{"formula": "TiAl3", "sg": "Pmmm", "xc": "BEEF-vdW", "remark": "doubtful", "mean Fermi velocity ⟨v_F⟩ [10⁵ m/s]": 3.770}
{"formula": "AlAgZn", "sg": "P-6m2", "xc": "r2SCAN", "remark": "doubtful", "mean Fermi velocity ⟨v_F⟩ [10⁵ m/s]": 8.543}
{"formula": "SrCaAg2", "sg": "P4/mmm", "xc": "HSEsol", "remark": "doubtful: the k-mesh, or the interpolation on it, may be too coarse", "mean Fermi velocity ⟨v_F⟩ [10⁵ m/s]": 5.536}
{"formula": "PdAg3", "sg": "I4/mmm", "xc": "r2SCAN+SOC", "remark": "doubtful", "mean Fermi velocity ⟨v_F⟩ [10⁵ m/s]": 10.97}
{"formula": "HfPtCu2", "sg": "P4/mmm", "xc": "OFR2", "remark": "doubtful", "mean Fermi velocity ⟨v_F⟩ [10⁵ m/s]": 3.095}
{"formula": "AgCu", "sg": "Pm-3m", "case": "same cell size and shape as PdCu", "xc": "r2SCAN", "remark": "doubtful", "mean Fermi velocity ⟨v_F⟩ [10⁵ m/s]": 11.48}
{"formula": "Rh2InSn", "sg": "P4/mmm", "xc": "LAK", "remark": "doubtful", "mean Fermi velocity ⟨v_F⟩ [10⁵ m/s]": 5.221}
{"formula": "CaGe", "sg": "Cmcm", "case": "(001)-plane biaxial strain: +3%, cell clamped out of plane", "xc": "PBEsol", "remark": "doubtful", "mean Fermi velocity ⟨v_F⟩ [10⁵ m/s]": 3.803}